Within r²SCAN+rVV10, the band of the Si-O stretch of OH bonded to Ga and Si (one mode per cell) at the reacting site after the step O-H* + GaMe3 → O-GaMe2* + CH4 on α-cristobalite SiO2(101) with 4.9 single silanols per nm² (1.6 nm² cell) (remark: the product may have lower forms) is found to have an average length of the stretching bonds of 1.663 Å and a bond-parallel Cartesian force constant k∥ between the two bonded atoms of 20.5 eV/Å².
Within DFT-PBEsol, the band of the Ga-O stretch of OH bonded to Ga (2 modes per cell) at the reacting site after the step O-GaMe2* + H2O → O-GaMe(OH)* + CH4 (earlier: GaMe3 binds at O-H and loses Me as CH4) on amorphous InGaZnO₄ slab bearing 6.9 OH per square nanometer of surface (supercell cross-section 1.2 nm²) (remark: one small patch, and a learned potential made the glass; the product may have lower forms) is found to have an average length of the stretching bonds of 1.823 Å.